Calculated properties

## SrScCuTe3 (space group P21/m)
r2SCAN results
E_form: -1.31 eV per atom

## In2Al4AsP3Sb2 (space group C2)
LMBJ results
computed direct band gap: 1.122 eV

## LuSeCl (space group No. 216)
PBEsol results
elastic stiffness constant C44: 4.65 GPa
median ħω of optical transitions: 5.669 eV
ν_VRH: 0.380

## Ga₂In₂PAs₃ (space group No. 156), +1.2% uniaxial strain along [0001]
r2SCAN results
remark: without LO-TO splitting
highest phonon wavenumber at q = 0 (without LO–TO splitting): 325 cm-1

## A-type La₂O₃, +2.4% biaxial strain in the (10-10) plane
PET-OMat-S (machine-learned potential) results
strain energy per atom: 5.246 meV per atom
average of the two in-plane principal stresses (tension taken as positive): 2.029 GPa

## Zn₃Be₂S₂Te₃ (space group No. 160)
HSE06 results
volume: 22.8 Å3/atom

## Al₄P₂BiSb (space group No. 115)
r2SCAN+rVV10 results
remark: doubtful
mh* (harmonic average over directions): 0.226 m_0

## BaHfIrAl (space group F-43m)
PBEsol results
lowest zone-center optical phonon frequency (negative if imaginary): 92.07 cm-1
reflectance at 589 nm: 64.33 %
optical constant n at 589 nm: 4.138
imaginary refractive index (589 nm): 4.473
energy at which optical absorption first reaches 10 per micrometre: 0.815 eV

## Ru₂PtCu₂Al₃ intermetallic (space group No. 35)
r2SCAN results
volume: 13.5 Å3/atom

## FrScSe2 (space group P63/mmc)
PBEsol results
VRH shear modulus G: 25.13 GPa
Young's modulus (Voigt–Reuss–Hill average): 62.98 GPa
elastic stiffness constant C11: 70.68 GPa
elastic stiffness constant C12: 25.63 GPa
elastic stiffness constant C13: 25.01 GPa

## BaZrSe₂ (barium zirconium selenide) (space group No. 194)
SevenNet-l3i5 (machine-learned potential) results
lowest zone-center optical phonon frequency (negative if imaginary): 50.11 cm-1

## berndtite (SnS₂) (space group No. 164), -0.8% biaxial strain in the (10-10) plane
BEEF-vdW results
volume: 25.2 Å3/atom

## BaCoF6 (space group R-3m)
HSE06 results
net magnetic moment μ: 0.62 μ_B/atom

## cubic inverse perovskite Ca₃GeO, at 8 GPa
PBEsol results
lowest zone-center optical phonon frequency (negative if imaginary): 134.4 cm-1

## BaGeAs2O8 (space group C2/m), +1% biaxial strain in the (001) plane
r2SCAN results
lowest zone-center optical phonon frequency (negative if imaginary): 61.71 cm-1

## Ti₃Cu₂ intermetallic (space group No. 139)
r2SCAN results
average DOS within approximately ±0.2 eV of the Fermi level: 1.038 states/eV per atom